Compound, Symmetry, Functional, Bulk modulus [GPa]
Ga2TeSe, P63mc, r2SCAN+D3(BJ), 29
N4 W3 Zr1, P3m1, PET-OMat-S (machine-learned potential), 241